{"formula": "BaPtS", "sg": "P6_3/mmc", "xc": "PBEsol", "K_0 [GPa]": 81}